When F on O's site next to a vacancy of Si in ZrSiO4 (I41/amd) (charge -3) is calculated with DFT (r2SCAN) (remark: such values missed their lab check), the initial-state O 1s core-level shift ΔEB with respect to the perfect crystal for the atom at 2.0 Å from the defect centre is -2.18 eV, the average change in oxygen 1s binding energy from its perfect-crystal value for 2 atoms 2.3 Å from the defect center (initial-state approximation) is -2.40 eV, the average change in oxygen 1s binding energy from its perfect-crystal value for 2 atoms 3.0 Å from the defect center (initial-state approximation) is -0.78 eV, the average change in oxygen 1s binding energy from its perfect-crystal value for 2 atoms 3.1 Å from the defect center (initial-state approximation) is -0.67 eV, the initial-state O 1s core-level shift ΔEB with respect to the perfect crystal for the atom at 3.2 Å from the defect centre is -0.93 eV and the initial-state Si 2p core-level shift ΔEB with respect to the perfect crystal for the atom at 3.4 Å from the defect centre is -0.70 eV.

We ran DFT (r2SCAN) on the Ta_{Hf}-Y_{Hf} complex in m-hafnium oxide (charge state 0) (remark: such values missed their lab check) and found that its O 1s binding energy shift from the defect-free crystal in the initial-state approximation, for one atom 3.0 Å from the defect centre (lower value of 2 site types at this distance) is -0.13 eV, its initial-state ΔEB(O 1s) w.r.t. perfect crystal (one atom at r = 3.0 Å from defect center, higher-valued of 2 site types at this r) is 0.28 eV, its initial-state O 1s core-level shift ΔEB with respect to the perfect crystal for the atom at 3.3 Å from the defect centre is -0.29 eV, its initial-state O 1s core-level shift ΔEB with respect to the perfect crystal for the atom at 3.7 Å from the defect centre is 0.23 eV, its initial-state O 1s core-level shift ΔEB with respect to the perfect crystal for the atom at 3.8 Å from the defect centre is -0.24 eV and its initial-state O 1s core-level shift ΔEB with respect to the perfect crystal for the atom at 4.0 Å from the defect centre is 0.33 eV.

We ran DFT (r2SCAN) on the Al_{Zr}-Ca_{Zr} complex in monoclinic zirconia (charge state -3) (remark: such values missed their lab check) and found that its initial-state O 1s core-level shift ΔEB with respect to the perfect crystal for the atom at 4.3 Å from the defect centre is -0.86 eV.

When the Hf_{La}-Sr_{La} complex in hexagonal lanthanum oxide (net charge 0, at the O lattice position having 4 La atoms 2.37 to 2.45 Å away) is calculated with DFT (r2SCAN) (remark: such values missed their lab check), the initial-state O 1s core-level shift ΔEB with respect to the perfect crystal for the atom at 1.3 Å from the defect centre is 0.01 eV, the initial-state O 1s core-level shift ΔEB with respect to the perfect crystal for the atom at 2.2 Å from the defect centre is 0.18 eV, the initial-state O 1s core-level shift ΔEB with respect to the perfect crystal for the atom at 2.3 Å from the defect centre is -0.28 eV, the initial-state O 1s core-level shift ΔEB with respect to the perfect crystal for the atom at 2.8 Å from the defect centre is 0.17 eV, the O 1s binding energy shift from the defect-free crystal in the initial-state approximation, for one atom 3.1 Å from the defect centre (lower value of 2 site types at this distance) is -0.18 eV and the initial-state ΔEB(O 1s) w.r.t. perfect crystal (one atom at r = 3.1 Å from defect center, higher-valued of 2 site types at this r) is 0.22 eV.

We ran DFT (r2SCAN) on the Ge_{Y}-Ge_{Y} complex in cubic yttrium oxide (Ia-3, No. 206) (defect charge -2, 6-fold Y site (Y–O 2.25–2.33 Å) and 6-fold Y site (Y–O 2.28 Å)) (remark: such values missed their lab check) and found that its initial-state O 1s core-level shift ΔEB with respect to the perfect crystal for the atom at 1.7 Å from the defect centre is -0.39 eV, its initial-state O 1s core-level shift ΔEB with respect to the perfect crystal for the atom at 1.9 Å from the defect centre is -0.66 eV, its initial-state O 1s core-level shift ΔEB with respect to the perfect crystal for the atom at 2.7 Å from the defect centre is -0.29 eV, its initial-state O 1s core-level shift ΔEB with respect to the perfect crystal for the atom at 3.0 Å from the defect centre is -0.08 eV, its initial-state O 1s core-level shift ΔEB with respect to the perfect crystal for the atom at 3.2 Å from the defect centre is -1.10 eV and its initial-state O 1s core-level shift ΔEB with respect to the perfect crystal for the atom at 3.4 Å from the defect centre is -0.98 eV.

We ran DFT (r2SCAN) on La on Al's site next to Mg on Al's site in alpha-Al2O3 (R-3c) (charge -1) (remark: such values missed their lab check) and found that its O 1s binding energy shift from the defect-free crystal in the initial-state approximation, for one atom 2.9 Å from the defect centre (lower value of 2 site types at this distance) is -1.17 eV, its initial-state ΔEB(O 1s) w.r.t. perfect crystal (one atom at r = 2.9 Å from defect center, higher-valued of 2 site types at this r) is -0.86 eV, its O 1s binding energy shift from the defect-free crystal in the initial-state approximation, for one atom 3.4 Å from the defect centre (lower value of 2 site types at this distance) is -0.91 eV, its initial-state ΔEB(O 1s) w.r.t. perfect crystal (one atom at r = 3.4 Å from defect center, higher-valued of 2 site types at this r) is -0.70 eV, its initial-state O 1s core-level shift ΔEB with respect to the perfect crystal for the atom at 3.5 Å from the defect centre is -0.76 eV and its initial-state O 1s core-level shift ΔEB with respect to the perfect crystal for the atom at 4.0 Å from the defect centre is -0.73 eV.